According to r²SCAN+rVV10, phosphorus on the germanium site (PGe) (site 9 of 12) in monoclinic ordered Sn0.0625Ge0.75Si0.1875 (space group #6) (1 in every 24 substituted) (remark: doubtful: it includes the strain energy of another functional's geometry) has a substitution energy of 0.5 eV.
At the PBEsol level, Al substituting for Ga (4-fold site) in YRh2Ga2 (space group Cmme) (1 in 12) shows a substitution energy of -0.2 eV.
According to PBEsol, zirconium on the hafnium site (ZrHf) in tetragonal Al1 Hf4 P1 (space group #97) (1 in every 16 substituted) has a substitution energy of -0.1 eV.
According to rev-vdW-DF2, bromine on the sulfur site (BrS) (site 2 of 3) in monoclinic ordered ZrS1.5Te0.5 (space group #12) (1 in every 18 substituted) (remark: doubtful: it includes the strain energy of another functional's geometry) has a substitution energy of 0.1 eV.
At the r²SCAN+D3(BJ)-ATM level, germanium on the arsenic site (GeAs) in hexagonal As3 Sr5 (space group #193) (1 in every 12 substituted) shows a substitution energy of 1.7 eV.
At the HSE06 level, selenium on the phosphorus site (SeP) (site 2 of 2) in monoclinic Al7 As3 P4 (space group #5) (1 in every 8 substituted) (remark: doubtful: it includes the strain energy of another functional's geometry) shows a substitution energy of 0.8 eV.
According to rev-vdW-DF2, hafnium on the tantalum site (Hf_Ta) (site 3 of 3) in rhombohedral C5 Ta3 Ti1 V1 (space group #160) (1 in every 12 substituted) (remark: doubtful: it includes the strain energy of another functional's geometry) has a substitution energy of -0.8 eV.
According to SG4, hafnium on the scandium site (HfSc) in cubic Ir1 Mg1 Sc2 (space group #225) (1 in every 16 substituted) has a substitution energy of 0.1 eV.